Crystal, Symmetry, Case, observed, Method, Calculated band gap [eV]
RbLiZnO2 (rubidium lithium zinc oxide), #12, "(100) slab, slab thickness = 14.3 Å", -, r2SCAN meta-GGA, 2.09
ScRhCuSi2 (scandium rhodium copper silicide), #119, "(100) slab, slab thickness = 5.7 Å", -, r2SCAN meta-GGA, 0.00
Hf3VTe8, R-3m, "sheet, 2 layers", -, r²SCAN+D3(BJ), 0.00
ScTlSe2 (scandium thallium selenide), #166, -, -, r²SCANh+SOC, 1.13
AlTe (aluminum telluride), #12, "freestanding sheet, 1 monolayer", -, HSE06@PBE, 2.48
TiAlCl6 (titanium aluminum chloride), #148, -, -, r²SCAN-L, 0.00
MoPtPd, Imm2, "(110) surface, 11.2 Å film", -, HISS, 0.00
Tb2Co2Al, Immm, "(100) surface, 6.0 Å film", -, GGA-PBEsol, 0.00
intermetallic CoFe (110), #221, slab thickness = 7.9 Å, "bulk CoFe (phase not stated): band gap = 0 eV (metallic, no gap)", HSE12s, 0.00
TaWN (tantalum tungsten nitride), #157, -, -, GGA-PBEsol, 0.00
intermetallic Ti2Au3, #139, -, -, r2SCAN meta-GGA, 0.00
intermetallic La3PtCu, #12, -, -, HSEsol, 0.00
intermetallic Fe5Co, #10, -, -, PBEsol+SOC, 0.00
intermetallic CuInSn2 (110), #123, slab thickness = 9.1 Å, -, HSE06 hybrid DFT, 0.00
Li2MgZnN2, R3m, "(11-20) surface, 8.7 Å film", -, GGA-PBEsol, 0.91
Ga4TeSeS2, Pm, "sheet, 3 layers", -, r²SCAN+D3(BJ), 1.45